PET-OMat-S (machine-learned potential) run on RhAl3 [P63/mmc] finished: minimum optical phonon frequency ω_min at the Γ point (imaginary modes negative) = 80.35 cm-1
PBE0 run on trigonal SrCa2P2 [P-3m1] finished: volume per atom = 28.6 Å3/atom